Simulation summary

[PET-MAD-S 1.6+D3(BJ) (machine-learned potential)] hafnium zirconium selenide (Hf2ZrSe6) (C2/m, #12), sheet, 1 layer: formation energy = -1.47 eV per atom
[DFT-PBEsol] titanium chromium phosphide (TiCrP) (P-62m, #189): formation energy = -1.05 eV per atom
[r²SCAN+D3(BJ)] Sb6SeTe8 (Cm, #8): formation energy = -0.14 eV per atom
[DFT-PBE] TiSiO4 (Cmmm, #65): formation energy = -2.78 eV per atom
[SevenNet-0 (machine-learned potential)] Pb3HfZrTiO9 (P3m1, #156): formation energy = -2.46 eV per atom
[DFT (LDA)] tungsten titanium oxide (WTiO4) (I-4m2, #119): formation energy = -2.80 eV per atom
[DFT (LDA)] ordered ZnSe0.5Te0.5 (P3m1, #156): formation energy = -0.52 eV per atom
[DFT (LDA)] B2CSe (R3m), sheet, 1 layer (remark: doubtful: it includes the strain energy of another functional's geometry): formation energy = 0.28 eV per atom